DFT results

## Ir2La6AsSe3 [C2/m]
r2SCAN+rVV10 results
mean Bader basin volume (La): 22.5 Å³
mean Bader basin volume (Ir): 33.0 Å³
mean Bader basin volume (As): 33.7 Å³
mean Bader basin volume (Se): 34.2 Å³